Simulation summary

| Crystal | Case | Functional | Remark | Thermochemical threshold energy at 0 K [eV] |
|---|---|---|---|---|
| gas-phase ion-pair formation e⁻ + Mo(CO)5(PMe3) → Mo(CO)5⁻ + PMe3⁺ + e⁻ | - | ωB97M-V//ωB97X-D3(BJ) | not checked against measurements | 7.95 |
| dissociative electron attachment to gas-phase CHF2O yielding H⁻ and COF2 | parent molecule: difluoromethoxy radical | PBE0-D3(BJ)//ωB97X-D3(BJ) | not checked against measurements | -0.33 |
| fragmentation of an isolated Sb(OH)3 molecule into Sb(OH)2⁻ and OH upon electron attachment | - | PBE0-D3(BJ)//ωB97X-D3(BJ) | not checked against measurements | 2.72 |
| gas-phase reaction e + BrF → F⁺ + Br + 2e | - | B2GP-PLYP-D3(BJ)//ωB97X-D3(BJ) | not checked against measurements | 19.76 |
| gas-phase dissociative ionization e⁻ + CoCl2(PMe3) → CoCl2 + PMe3⁺ + 2 e⁻ | - | r2SCAN-D4//ωB97X-D3(BJ) | not checked against measurements | 8.99 |
| the gas-phase dissociative ionization e⁻ + BEt2 → BEt + C2H5⁺ + 2 e⁻ | - | ωB97M-V//ωB97X-D3(BJ) | not checked against measurements | 11.00 |
| the gas-phase dissociative ionization e⁻ + ZrCl4(py) → ZrCl4⁺ + pyridine + 2 e⁻ | py: pyridine | PBE0-D3(BJ)//ωB97X-D3(BJ) | not checked against measurements | 12.07 |
| dissociative electron attachment to gas-phase NbO2F yielding F⁻ and NbO2 | - | r2SCAN-D4//ωB97X-D3(BJ) | not checked against measurements | 2.79 |
| dissociative electron attachment to gas-phase WSCl2 yielding S⁻ and WCl2 | - | ωB97M-V//ωB97X-D3(BJ) | not checked against measurements; a ground state's spin is unsure | 3.32 |
| the gas-phase ion-pair formation e⁻ + MnS → Mn⁺ + S⁻ + e⁻ | - | r2SCAN-D4//ωB97X-D3(BJ) | not checked against measurements | 8.60 |
| gas-phase reaction e + Hf(NH3) → NH3⁺ + Hf + 2e | - | r2SCAN-D4//ωB97X-D3(BJ) | not checked against measurements; an atom's spin-orbit lowering may be too small | 10.65 |
| dissociative electron attachment to gas-phase PClBr2 yielding Br⁻ and PClBr | - | B2GP-PLYP-D3(BJ)//ωB97X-D3(BJ) | not checked against measurements | -0.69 |
| gas-phase dissociative electron attachment e⁻ + Ge(SMe)4 → Ge(SMe)3⁻ + SMe | - | r2SCAN-D4//ωB97X-D3(BJ) | not checked against measurements | 0.41 |
| the gas-phase dissociative electron attachment e⁻ + MoCl(OMe) → MoCl⁻ + OCH3 | - | CCSD(T)//ωB97X-D3(BJ) | not checked against measurements; a ground state's spin is unsure | 2.44 |
| gas-phase dissociative ionization e⁻ + Sn(hmds) → Sn⁺ + hmds + 2 e⁻ | hmds: bis(trimethylsilyl)amido | PBE0-D3(BJ)//ωB97X-D3(BJ) | not checked against measurements | 10.34 |
| the gas-phase dissociative electron attachment e⁻ + P(SiH3)3 → P(SiH3)2⁻ + SiH3 | - | ωB97M-V//ωB97X-D3(BJ) | not checked against measurements | 0.85 |
| gas-phase reaction e + BeBr → Br⁺ + Be + 2e | - | CCSD(T)//ωB97X-D3(BJ) | not checked against measurements | 14.74 |
| gas-phase dissociative electron attachment e⁻ + n-C5H12 → CH3CH2CHCH2CH3⁻ + H | parent molecule: pentane | ωB97M-V//ωB97X-D3(BJ) | not checked against measurements | 4.23 |
| the gas-phase dissociative ionization e⁻ + TiF(NMe2) → Ti(NMe2) + F⁺ + 2 e⁻ | - | B2GP-PLYP-D3(BJ)//ωB97X-D3(BJ) | not checked against measurements; a ground state's spin is unsure | 23.93 |
| the gas-phase dissociative electron attachment e⁻ + SnCl2(NMe2)2 → SnCl2(NMe2)⁻ + NMe2 | - | r2SCAN-D4//ωB97X-D3(BJ) | not checked against measurements | -1.17 |
| gas-phase dissociative electron attachment e⁻ + BCl2(NEtMe) → BCl2 + NEtMe⁻ | - | CCSD(T)//ωB97X-D3(BJ) | not checked against measurements | 4.76 |
| gas-phase ion-pair formation e⁻ + NbMe4 → NbMe3⁺ + CH3⁻ + e⁻ | - | ωB97M-V//ωB97X-D3(BJ) | not checked against measurements | 9.26 |
| gas-phase dissociative ionization e⁻ + SbH2(NHMe) → SbH(NHMe) + H⁺ + 2 e⁻ | - | B2GP-PLYP-D3(BJ)//ωB97X-D3(BJ) | not checked against measurements | 16.18 |
| gas-phase dissociative electron attachment e⁻ + Hf(NMe2)2(OiPr) → Hf(NMe2)(OiPr)⁻ + NMe2 | - | B2GP-PLYP-D3(BJ)//ωB97X-D3(BJ) | not checked against measurements | 3.73 |
| gas-phase dissociative ionization e⁻ + SnH(OMe) → SnH⁺ + OCH3 + 2 e⁻ | - | ωB97M-V//ωB97X-D3(BJ) | not checked against measurements | 10.48 |
| gas-phase dissociative ionization e⁻ + Ir(EtCp)(CO) → Ir(CO) + EtCp⁺ + 2 e⁻ | - | r2SCAN-D4//ωB97X-D3(BJ) | not checked against measurements; a ground state's spin is unsure | 11.00 |
| gas-phase dissociative ionization e⁻ + NbMe3 → NbMe2 + CH3⁺ + 2 e⁻ | - | CCSD(T)//ωB97X-D3(BJ) | not checked against measurements | 12.61 |
| gas-phase ion-pair formation e⁻ + AlMe(PH3) → Al(PH3)⁺ + CH3⁻ + e⁻ | - | ωB97M-V//ωB97X-D3(BJ) | not checked against measurements | 8.09 |
| gas-phase ion-pair dissociation e⁻ + WF5 → WF4⁺ + F⁻ + e⁻ | - | CCSD(T)//ωB97X-D3(BJ) | not checked against measurements | 10.29 |
| the gas-phase dissociative electron attachment e⁻ + Ta(NH2) → Ta + NH2⁻ | - | PBE0-D3(BJ)//ωB97X-D3(BJ) | not checked against measurements; an atom's spin-orbit lowering may be too small | 3.44 |
| gas-phase dissociative ionization e⁻ + ReO2(OMe) → ReO(OMe)⁺ + O + 2 e⁻ | - | r2SCAN-D4//ωB97X-D3(BJ) | not checked against measurements | 15.06 |
| gas-phase ion-pair dissociation e⁻ + CF3COOH → CF2C(O)OH⁺ + F⁻ + e⁻ | parent molecule: trifluoroacetic acid | CCSD(T)//ωB97X-D3(BJ) | not checked against measurements | 10.62 |